{"compound": "4H-SiC", "system": "yttrium replacing silicon, 4H structure, k site of the Si sublattice, defect charge -1, 1e20 defects per cm³, phonon-carrier scattering excluded, isotropic average", "method": "PBEsol (partly with r2SCAN force constants) + T-matrix and Boltzmann transport", "remark": "the same calculation in r2SCAN missed its lab check on dopants that give free carriers; the defect's scattering is probably a little low; from a small supercell, whose images affect the defect strongly", "lattice thermal conductivity at 300 K (with only the defect's force-constant change) [W/(m K)]": 189}